An O atom (of a hydroxyl; neighbours In at 2.22 Å (which has 6 O), In at 2.25 Å (6 O), Zn at 2.32 Å (5 O); H at 0.976 Å; 0.98 Å from the defect) at interstitial H (charge +1; as a hydroxyl; nearest metals Zn at 2.3 Å, In at 2.7 Å, In at 2.7 Å, In at 2.8 Å and Zn at 3.0 Å) in amorphous InGaZnO₄ cooled from the melt at 3 K/ps was studied in r2SCAN ΔSCF (remark: a learned potential made the glass; without the cell's charged background, about 0.2 eV higher per unit of positive charge), where its ΔBE(O 1s) relative to the O mean in the defect-free film equals 1.02 eV.